First-principles data

r²SCAN gives substitutional Sb on the Si site at the TiC(111)/4H-SiC(0001̄) interface (0.76×10¹⁴/cm²) (remark: a nearly equal site gives another shift; the Fermi level reaches a band edge; an idealized interface; this method failed its lab check on Si and Ge) a change in n-type Schottky barrier height (doped − undoped) of -0.45 eV.
r²SCAN+rVV10 with HSE06 band edges predicts that a cubic YbHg(110) contact to monoclinic Y₂MoO₆(100) (remark: this method failed a lab check: a barrier's change between two metals on one substrate) has an n-SBH of 0.39 eV and a p-SBH of 2.94 eV.
r²SCAN+rVV10 predicts that R-3m PdCoO2(01-12) on P-4m2 InGaAs2(100) [zincblende (110)] has a shortest film–substrate distance of 2.42 Å and an interface dipole of 0.49 eV.
r²SCAN+rVV10 predicts that BiITe on ZrSSe has an interlayer binding energy of 12.74 meV Å⁻², a vdW gap width of 3.531 Å and an interface dipole of -0.138 eV.
r²SCAN+rVV10 gives CuZn(110) on A-type sesquioxide-type La₂O₃(0001) an interfacial spacing d of 2.26 Å.
r²SCAN+rVV10 gives Pd(111) on TaN(001) (rock salt type) (remark: this method failed its lab check) an equilibrium contact angle of 14 degrees.
HSE06 with spin–orbit coupling predicts that the MgS₀.₇₅Se₀.₁₂₅Te₀.₁₂₅/Al₀.₃₁₂₅Ga₀.₆₈₇₅As interface, coherently strained to (110)-oriented Ge (remark: this method failed a lab check: barrier for electrons) has a conduction band offset of Al₀.₃₁₂₅Ga₀.₆₈₇₅As with respect to MgS₀.₇₅Se₀.₁₂₅Te₀.₁₂₅ of -0.141 eV.
r²SCAN+rVV10 with HSE06 band edges gives a MAX-phase Zr₂InN(0001) contact to tetragonal SrWO₄(101) (remark: this method failed a lab check: a barrier's change between two metals on one substrate) an n-SBH of 1.52 eV and a p-SBH of 4.43 eV.